Calculated properties

| Crystal | Case | Theory | Remark | Result |
|---|---|---|---|---|
| clean (110) facet of Mo | reaction EtI → I* + C2H5* (EtI = iodoethane), slab cell with a surface area of 1.12 nm² | r²SCAN+rVV10 | - | Bader charge on the reacting C atom in the transition state -0.10 e; Bader charge on the reacting I atom in the transition state -0.30 e |
| clean (0001) facet of Ru | reaction RuCpEt(CO)2 → C9H9O2Ru* + H* (by C-H scission; RuCpEt(CO)2 = dicarbonyl(cyclopentadienyl)(ethyl)ruthenium) at a full inhibitor layer of acetylacetone (enol) (bound by Hacac → C5H7O2* + ½ H2; 2.5 per nm²), slab cell with a surface area of 1.57 nm² | r²SCAN+rVV10 | the inhibitors move aside, over an unknown barrier | Bader charge on the reacting C atom in the transition state -0.16 e; Bader charge on the reacting H atom in the transition state -0.06 e |
| methylated a-SiO2 slab modeling SiOCH, bearing 2.8 Si-CH3 groups and 1.4 OH groups per nm² | reaction C-H* + RuO4 → C-(RuO4·H)* at a full inhibitor layer of (dimethylamino)dimethyl(octyl)silane (bound by SiMe2(nOct)(NMe2) + H* → SiC10H23* + C2H7N; 0.7 per nm²), slab cell with a surface area of 1.45 nm² | r²SCAN+rVV10 | an unconfirmed saddle; one patch of a glass that a learned potential made; the slab may have a lower form | Bader charge on the reacting C atom in the transition state -0.86 e; Bader charge on the reacting H atom in the transition state 0.44 e |
| clean (0001) facet of Co | reaction Ru(C6H6)(chd) → C12H13Ru* + H* (by C-H scission; Ru(C6H6)(chd) = (benzene)(1,3-cyclohexadiene)ruthenium), slab cell with a surface area of 0.84 nm² | r²SCAN+rVV10 | crowded by its periodic images | Bader charge on the reacting C atom in the transition state -0.29 e; Bader charge on the reacting H atom in the transition state -0.10 e |
| otherwise H-terminated 4H-SiC(000-1) with bilayer steps | reaction SiH3CH3(g) → SiH2CH3* + H* (dissociative adsorption; SiH2CH3 goes to the C atom and H to the Si atom) at an atom of a step's edge and the lower terrace's nearest (bare Si and bare C), lateral cell area of 2.62 nm² | r²SCAN+rVV10 | the saddle may be that of another motion | Bader charge on the reacting C atom in the transition state -2.79 e; Bader charge on the reacting H atom in the transition state -0.76 e |
| clean (110) facet of W | reaction NMe3 → C3H8N* + H* (by C-H scission; NMe3 = trimethylamine), slab cell with a surface area of 1.13 nm² | r²SCAN+rVV10 | - | Bader charge on the reacting C atom in the transition state 0.06 e; Bader charge on the reacting H atom in the transition state -0.15 e |
| clean (111) facet of Cu | reaction Hf(OtBu)4 → C16H35HfO4* + H* (by C-H scission; Hf(OtBu)4 = tetrakis(tert-butoxo)hafnium) at a full inhibitor layer of 3-hexyne (bound by hexyne → C6H9* + ½ H2; 2.7 per nm²), slab cell with a surface area of 1.48 nm² | r²SCAN+rVV10 | the inhibitors move aside, over an unknown barrier | Bader charge on the reacting C atom in the transition state -0.18 e; Bader charge on the reacting H atom in the transition state -0.14 e |
| bare Pd(111) | etch step CH3F(g) → CH3 (on 1 Pd) + F (on 3 Pd) (CH3F breaking its C-F bond), 1.05 nm² cell | r²SCAN+rVV10 | r2SCAN+rVV10's magnetism here may be an artefact | Bader charge on the reacting C atom in the transition state 0.08 e; Bader charge on the reacting F atom in the transition state -0.59 e |